{"formula": "Al4PSb3", "sg": "I-42m", "xc": "vdW-DF2", "calculated Eg^dir [eV]": 0.918}
{"formula": "Zr3NbAg2", "sg": "P4/mmm", "case": "at the lattice parameters of Zr3NbPd2", "xc": "AM05", "average DOS within approximately ±0.2 eV of the Fermi level [states/eV per atom]": 1.077}